formula & system & functional & remark & result \\
\hline
adsorbed CF3COOH on Si(111):H with every surface Si site bearing one H & coverage 0.87 per nm², intact & rev-vdW-DF2//r2SCAN+rVV10 & not checked against measurements; at best metastable, as a reacted form is lower in r2SCAN+rVV10 & binding energy to the surface (negative if bound) -0.24 eV \\
atomic O adsorbed on hydroxylated α-Al2O3(1-102), with 4.1 terminal OH and 4.1 bridging OH per nm² & coverage 0.82 per nm² & r2SCAN+rVV10 & not checked against measurements; a bond of the surface opens & binding energy to the surface (negative if bound) -2.52 eV; adsorption energy relative to ½ O2 0.31 eV \\
SiH(NMe2)3 adsorbed on bare Cu2O(111) & coverage 0.81 per nm², intact & RPBE-D3//r2SCAN+rVV10 & not checked against measurements; at best metastable, as a reacted form is lower in r2SCAN+rVV10 & binding energy to the surface (negative if bound) -1.90 eV \\
Mo(C6H6)2 adsorbed on amorphous Si3N4 with 4.3 NH2 and 4.3 NH per nm² & coverage 0.86 per nm², intact & RPBE-D3//r2SCAN+rVV10 & not checked against measurements; one small patch, and a learned potential made the glass; the surface is metastable, as it has a lower form & binding energy to the surface (negative if bound) -0.86 eV \\
SiH2Cl2 on GaN(0001) terminated by a 3:1 mix of NH2 and NH3 on the top Ga atoms & coverage 0.95 per nm², intact & r2SCAN+rVV10 in VASP & not checked against measurements; the slab has an unscreened polarization field & binding energy to the surface (negative if bound) -0.39 eV \\
PhSH adsorbed on 4H-SiC(0001), with one OH on each top Si atom & coverage 1.02 per nm², intact & rev-vdW-DF2//r2SCAN+rVV10 & not checked against measurements; an idealized termination & binding energy to the surface (negative if bound) -0.52 eV \\
CH3Cl adsorbed on Si-terminated tetragonal WSi2(112) & - & rev-vdW-DF2 & this method missed its lab check & ΔE_ads (negative for stable adsorption) -0.36 eV; E_form (ref. CH4(g), HCl(g), H2(g)) 0.48 eV \\
adsorbed CO2 on Al/Ir-terminated IrAl(110) & - & optB88-vdW//rev-vdW-DF2 & the same calculation in rev-vdW-DF2 missed its lab check & ΔE_ads (negative for stable adsorption) -0.55 eV; E_form (ref. H2O(g), CH4(g), H2(g)) 1.32 eV \\